{"formula": "Si(100)-(2×1), with one OH and one H on each dimer, and every OH on the same side of the row", "case": "C atom (in a molecule with no bond to the surface; bonded to 3 H and Si; one of 3 alike) of intact adsorbed SiMe3(OEt), coverage 0.85 per nm²", "xc": "PBEsol ΔSCF on r2SCAN+rVV10 geometries", "remark": "its lab check passed, but had no case like this; the surface is metastable, as it has a lower form", "C 1s BE (vs. E_vac of the adsorbate-free surface, one-point calibration to experiment) [eV]": 289.53}
{"formula": "reconstructed clean monoclinic HfO2(001) in which each replaced O then gave way to 2 F, at 2.8 per nm²", "case": "recoil ejection of HfF from the surface, Hf at z_top − 1.21 Å (z_top = highest atom), HfF kicked as one unit along the outward normal with its shared ligands, bonded to the surface via 4 Hf-O, 1 Hf-F and 1 F-Hf, A = 1.06 nm², T = 0 K, 21.16 eV recoil, single trajectory, fragment = kicked atoms + ligands that went with them − any that came off", "xc": "r2SCAN molecular dynamics", "fragment rise at 115.41 fs [Å]": 3.55, "fragment rise at 140.88 fs [Å]": 4.01, "fragment rise at 175.97 fs [Å]": 4.52, "fragment rise at 207.69 fs [Å]": 5.01, "fragment rise at 242.48 fs [Å]": 5.53}
{"formula": "clean Ir(111)", "case": "surface Ir atom (bonded to 9 Ir, and to C of the adsorbate; 0.1 Å above the adsorbate-free surface's top heavy atom) beside the adsorbed product of the step NMe2* → MeN=CH2* + H* (earlier: NMe2 is adsorbed alone), θ = 0.98 nm⁻²", "xc": "r2SCAN+rVV10", "remark": "the product may have lower forms", "shortest Ir–Ir bond length [Å]": 2.67, "longest Ir–Ir bond length [Å]": 2.78, "interatomic distance of the Ir-C bond (substrate to adsorbate) [Å]": 2.08}
{"formula": "shorted metal-ferroelectric-metal structure of Pca2_1 Hf0.5Zr0.5O2(111) with Ru(0001) as top and bottom electrodes", "case": "6 cation planes thick, ordered alloy, hcp Ru strained to fit the film, abrupt single-domain model, polarization counted from cubic fluorite, with Hf in place of all the outermost cations at its top interface", "xc": "r2SCAN+rVV10", "remark": "not checked against measurements", "difference in average electron barrier height of the two interfaces (polarization up minus down) [eV]": -0.03, "Eup − E_down per unit area [J m⁻²]": -0.01, "top-electrode bias that makes the up and down polarization states degenerate, to first order [V]": 0.02}